First-principles data

RbNa2CeCl6 (R3) by r2SCAN+U => per-atom electron population of the occupied Rb(4p) states 6.0, occupied Rb 4p band centre relative to the VBM -10.18 eV, per-atom electron population of the occupied Ce(5d) states 1.5, per-atom electron population of the occupied Ce(4f) states 1.2, occupied Ce 4f band centre relative to the VBM -0.22 eV, per-atom electron population of the occupied Cl(3p) states 5.6
CuCrTe4 (C2/m) by r2SCAN+rVV10 => per-atom electron population of the occupied Te(5p) states 4.3, tellurium 5p band centre (filled states only, Fermi level at zero) -3.14 eV